At the ωB97M-V/SMD//B3LYP-D4 level, aqueous-phase scission of the molybdenum–oxygen bond in MoO2(OH)-OMoO2OH (a molecular model for MoO3) by HF (3 additional explicit waters, etchant concentration 1 mol/L, via initial coordination of the entering group to the metal) (remark: this method missed its lab check; the metal has fewer neighbors than in many solids, so may react far more easily than its film; the metal may hold too few waters; ωB97M-V's barriers on metals are below measured ones; forms with a further bridge, which can be much lower, were left out) shows a continuum solvation contribution to the Gibbs energy of activation at 25 °C of -29.4 kJ mol⁻¹, a ZPE part of the Gibbs barrier (25 °C) of -12.1 kJ mol⁻¹, a thermal enthalpy term ΔH‡_therm of the Gibbs energy of activation at 25 °C of -1.4 kJ mol⁻¹ and an entropy correction (-TΔS) to the Gibbs activation energy at 25 °C of 1.9 kJ mol⁻¹. At the ωB97M-V/SMD//B3LYP-D4 level, the aqueous cleavage of the Ga-O bond of Ga(OH)2(H2O)-OSn(OH)3 (a cluster model of an oxide of In, Ga, Zn or Sn, such as IGZO or ITO) by H2O2 (keeping its O-O bond) (3 additional explicit waters, etchant concentration 1 mol/L, via initial coordination of the entering group to the metal) (remark: this method missed its lab check; the metal has fewer neighbors than in many solids, so may react far more easily than its film; the metal may hold too few waters; ωB97M-V's barriers on metals are below measured ones; forms with a further bridge, which can be much lower, were left out) shows a continuum solvation contribution to the Gibbs energy of activation at 25 °C of -25.4 kJ mol⁻¹, a ZPE part of the Gibbs barrier (25 °C) of -4.2 kJ mol⁻¹, a thermal enthalpy term ΔH‡_therm of the Gibbs energy of activation at 25 °C of -0.4 kJ mol⁻¹ and an entropy correction (-TΔS) to the Gibbs activation energy at 25 °C of -0.1 kJ mol⁻¹.